First-principles data

Crystal & System & Method & Remark & Result \\
\hline
bare Pt(111) surface & one impact of a neutral 14.3 eV Xe atom, θ$_i$ = 45° from the normal, impact parameters b$_1$ = 1.08 Å and b$_2$ = 1.87 Å (both top-layer Pt), T$_s$ = 0 K, depth = 0 at the topmost host atom, negative above & r2SCAN molecular dynamics & one trajectory, not a mean & distance from the projectile to the nearest atom at 1.3 fs 4.45 Å; distance from the projectile to the nearest atom at 16.5 fs 3.86 Å; distance from the projectile to the nearest atom at 30.6 fs 3.35 Å; distance from the projectile to the nearest atom at 44.8 fs 2.90 Å; distance from the projectile to the nearest atom at 59 fs 2.55 Å; distance from the projectile to the nearest atom at 73.9 fs 2.38 Å \\
polar orthorhombic ZrO$_2$ (space group 29) with cation-site Sr at 3.12% and compensating O vacancies on 1.56% of the O sublattice & in-plane lattice fixed to the polar phase's (001) plane at -1% biaxial strain, most stable orientation of this phase, one Zr$_{31}$SrO$_{63}$ special quasirandom structure & r2SCAN+rVV10 & - & average AIM (Bader) charge of Sr 1.59 e; average AIM (Bader) charge of Zr 2.68 e; average AIM (Bader) charge of O -1.35 e \\
Si$_{36}$N$_{22}$C$_{28}$H$_{54}$ model of a-SiCN:H at 39 at% H & reaction Si-CH3 + CH3OH → Si-OCH3 + CH4 of one molecule with one Si-CH3 bond, at one 1.86 Å bond picked for a low transition state, with the attacked Si bonded to 2 N and 2 C, and the leaving C to 3 H and 1 Si at angles of 110°, 111° and 112° to the bond, before the molecule comes & r2SCAN+rVV10 & the glass is a bond-switching model & partial charge of the attacked silicon from Bader analysis 2.96 e; Bader charge on the leaving C atom -0.74 e \\
wurtzite ZnO & silicon interstitial & hybrid DFT (HSE06) & this charge state isn't settled & shortest Si–O separation, defect charge +4 1.64 Å \\